{"compound": "InGaZnO4 in a low-density amorphous state at 5.53 g/cm³", "system": "H on metal at interstitial H (charge -1)", "method": "DFT (r2SCAN)", "remark": "such values missed their lab check, which had only other elements; a learned potential made the glass; some sites include a lasting rearrangement of the glass; most sites probably have a lower form", "size of the quadrupole coupling C_Q of ²H (mean over the 6 sites where it's bonded to 2 In) [MHz]": 0.042, "size of the quadrupole coupling C_Q of ²H (mean over the 6 sites where it's bonded to 1 In and 1 Zn) [MHz]": 0.054, "size of the quadrupole coupling C_Q of ²H (mean over the 5 sites where it's bonded to 2 Zn) [MHz]": 0.058}
{"compound": "amorphous In-Ga-Zn-O (In:Ga:Zn = 3:1:1)", "system": "H on metal at an O vacancy holding two H (charge +2)", "method": "HSE06 on r2SCAN geometries", "remark": "such values missed their lab check, which had only other elements; a learned potential made the glass", "²H nuclear quadrupole coupling constant C_Q (mean absolute value, 4 sites) [MHz]": 0.056, "²H nuclear quadrupole coupling constant C_Q (absolute value, minimum over 4 sites) [MHz]": 0.039, "largest absolute ²H quadrupole coupling constant C_Q among 4 sites [MHz]": 0.063, "standard deviation (1σ) of the magnitude of the ²H quadrupolar coupling constant C_Q over 4 sites [MHz]": 0.011}